MoO3, sheet, +1.6% biaxial strain in its plane by DFT (PBE) -> strain-induced change in total energy 3.090 meV/atom, mean in-plane stress (σ<sub>xx</sub> + σ<sub>yy</sub>)/2 (negative in compression) 1.869 N/m
K<sub>2</sub>Mn<sub>3</sub>Si<sub>5</sub>O<sub>14</sub> in P-1 by PBE+U -> unit cell dimension a 6.143 angstrom, b lattice parameter 7.069 angstrom, length of lattice vector c 7.949 angstrom
Ti<sub>4</sub>CN<sub>3</sub> in P4/mmm, -1% uniaxial strain along [001] by DFT (PBE) -> average strain perpendicular to the loading direction 0.199 %
MgZn<sub>5</sub>O<sub>6</sub> in P3m1 by DFT (PBE) -> formation energy from the elements -1.6 eV/atom